Crystal	Theory	Hirshfeld charge on the Mo in the first product [e]	C-H distance (new bond in the second product) [Å]	C-H Mayer bond order (new bond in the second product)	Hirshfeld charge on the C in the second product [e]
gas-phase abstraction Mo(PhMe)2 + CH3 → Mo(cyclo[C(CH2)CHCHCHCHCH])(PhMe) + CH4	ωB97X-D3(BJ)	0.39	1.10	1.00	-0.17